Computed values

Task: estimate the LAK with a full core hole on r²SCAN geometries result for an O atom (of a hydroxyl; neighbours Ga at 1.86 Å (which has 4 O), Ga at 1.90 Å (4 O); H at 1.033 Å; 1.03 Å from the defect) at interstitial H (charge +1; as a hydroxyl; nearest metals Ga at 2.3 Å, Ga at 2.3 Å, Zn at 2.5 Å, In at 2.9 Å and In at 3.0 Å) in low-density amorphous InGaZnO₄ (5.53 g/cm³) (1 eV smearing, energy calibration from the experimental ZnO peak position) (remark: not checked against measurements; a learned potential made the glass; includes a lasting rearrangement of the glass).
Answer: absorption cross-section at the only O K-edge peak 1.37 Mb